DFT results

When Ba$_2$CuScO$_4$ in P4/mmm, no. 123 is calculated with r2SCAN meta-GGA, the average Ba Bader charge is 1.52 e, the average Cu Bader charge is 0.39 e, the average Sc Bader charge is 2.07 e and the average O Bader charge is -1.37 e.
When LaMgPd$_2$Zn$_2$ in P$\bar{3}$m1, no. 164 is calculated with r2SCAN meta-GGA, the average La Bader charge is 1.55 e, the average Mg Bader charge is 1.56 e, the average Pd Bader charge is -1.35 e and the average Zn Bader charge is -0.21 e.
When Y$_2$Pd$_3$CuAl$_4$ in P$\bar{4}$m2, no. 115 is calculated with r2SCAN meta-GGA, the average Y Bader charge is 1.76 e, the average Pd Bader charge is -2.67 e, the average Cu Bader charge is -1.26 e and the average Al Bader charge is 1.44 e.
We ran r2SCAN meta-GGA on ordered Cs$_{0.5}$K$_{1.5}$CdPb in Pm, no. 6 and found that its average Cs Bader charge is 0.63 e, its average K Bader charge is 0.73 e, its average Cd Bader charge is -0.27 e and its average Pb Bader charge is -1.14 e.
We ran r2SCAN meta-GGA on AmB$_2$O$_4$Cl in P$\bar{1}$, no. 2 and found that its average Am Bader charge is 2.21 e, its average B Bader charge is 2.43 e, its average O Bader charge is -1.58 e and its average Cl Bader charge is -0.73 e.
When NbS$_2$Cl$_2$ in C2/m, no. 12 is calculated with r2SCAN+rVV10, the average Nb Bader charge is 1.87 e, the average S Bader charge is -0.32 e and the average Cl Bader charge is -0.61 e.
We ran r2SCAN meta-GGA on CsH$_2$F$_3$ in P2$_1$2$_1$2$_1$, no. 19 and found that its average Cs Bader charge is 0.95 e, its average H Bader charge is 0.74 e and its average F Bader charge is -0.81 e.
When Ba2Pt3 in Cmce is calculated with r2SCAN meta-GGA, the average Ba Bader charge is 1.26 e and the average Pt Bader charge is -0.84 e.
We ran r2SCAN meta-GGA on Sc$_2$TiAl$_3$ in P6$_3$/mmc, no. 194 and found that its average Sc Bader charge is 1.40 e, its average Ti Bader charge is 0.48 e and its average Al Bader charge is -1.09 e.
We ran r2SCAN+rVV10 on Tl2HfBr4F2 in C2/m and found that its average Tl Bader charge is 0.77 e, its average Hf Bader charge is 2.55 e, its average Br Bader charge is -0.64 e and its average F Bader charge is -0.77 e.
We ran r2SCAN meta-GGA on YNi3B2 in P6/mmm and found that its average Y Bader charge is 1.69 e, its average Ni Bader charge is -0.27 e and its average B Bader charge is -0.44 e.
We ran r2SCAN+rVV10 on KZrSe$_2$F in P2$_1$/m, no. 11 and found that its average K Bader charge is 0.85 e, its average Zr Bader charge is 2.23 e, its average Se Bader charge is -1.15 e and its average F Bader charge is -0.78 e.
We ran r2SCAN meta-GGA on MgGa$_2$SnN$_4$ in I$\bar{4}$2m, no. 121 and found that its average Mg Bader charge is 1.69 e, its average Ga Bader charge is 1.63 e, its average Sn Bader charge is 1.97 e and its average N Bader charge is -1.73 e.
When ScZrNi$_2$Sb$_2$ in I$\bar{4}$2d, no. 122 is calculated with r2SCAN meta-GGA, the average Sc Bader charge is 1.53 e, the average Zr Bader charge is 1.53 e, the average Ni Bader charge is -0.83 e and the average Sb Bader charge is -0.70 e.
We ran r2SCAN+U on Na$_2$Li$_3$FeO$_4$ in Pnnm, no. 58 and found that its average Na Bader charge is 0.86 e, its average Li Bader charge is 0.88 e, its average Fe Bader charge is 1.67 e and its average O Bader charge is -1.50 e.
We ran r2SCAN meta-GGA on Ba$_6$Au$_3$F in Cmc2$_1$, no. 36 and found that its average Ba Bader charge is 1.08 e, its average Au Bader charge is -1.85 e and its average F Bader charge is -0.92 e.
When IrV5Te12 in Cm is calculated with r2SCAN+rVV10, the average Ir Bader charge is -0.43 e, the average V Bader charge is 1.14 e and the average Te Bader charge is -0.44 e.
When Ti$_2$VO$_5$ in C2/c, no. 15 is calculated with r2SCAN+U, the average Ti Bader charge is 2.33 e, the average V Bader charge is 1.68 e and the average O Bader charge is -1.27 e.
When SrV(BO$_3$)$_2$ in P$\bar{1}$, no. 2 is calculated with r2SCAN+U, the average Sr Bader charge is 1.70 e, the average V Bader charge is 2.31 e, the average B Bader charge is 2.42 e and the average O Bader charge is -1.47 e.
We ran r2SCAN+U on copper selenite in P2$_1$/c, no. 14 and found that its average Cu Bader charge is 1.30 e, its average Se Bader charge is 2.07 e and its average O Bader charge is -1.12 e.
When Ta$_2$NbMo$_5$ in I4/mmm, no. 139 is calculated with r2SCAN meta-GGA, the average Ta Bader charge is 0.57 e, the average Nb Bader charge is 0.65 e and the average Mo Bader charge is -0.36 e.
We ran r2SCAN meta-GGA on La$_2$CoCu$_3$Ge$_4$ in P$\bar{4}$m2, no. 115 and found that its average La Bader charge is 1.53 e, its average Co Bader charge is -0.10 e, its average Cu Bader charge is -0.29 e and its average Ge Bader charge is -0.52 e.
When La$_2$Co$_3$NiP$_4$ in P$\bar{4}$m2, no. 115 is calculated with r2SCAN meta-GGA, the average La Bader charge is 1.54 e, the average Co Bader charge is 0.01 e, the average Ni Bader charge is 0.00 e and the average P Bader charge is -0.78 e.
We ran r2SCAN meta-GGA on Sc$_4$IrPd$_2$Ag in R$\bar{3}$m, no. 166 and found that its average Sc Bader charge is 1.60 e, its average Ir Bader charge is -2.17 e, its average Pd Bader charge is -1.51 e and its average Ag Bader charge is -1.19 e.